r2SCAN meta-GGA run on Si dangling bond (backed by three O) with As in place of the Si near the interface of SiO2 on Si0.75Ge0.25(110) strained to Si, 4.3 Å into the a-SiO2 from interface 2 (remark: one site in one model; not checked against measurements) finished: passivation reaction energy (negative if exothermic) exchanging atoms with grey As and Si (Fermi level at mid-gap of Si0.75Ge0.25) = 1.87 eV